r²SCAN predicts that beta-silicon nitride (space group No. 176) ([1-100] axis strained uniaxially by +3.6%) (remark: doubtful) has a me* of 0.68 m_e. As measured, Si3N4 (amorphous) has an electron mass of 0.5 m_e (film, approximate value).